DFT results

forsterite (Mg2O4Si); r2SCAN meta-GGA; m_h* (Fröhlich model) 2.5 mₑ; Fröhlich effective mass for electrons 0.43 mₑ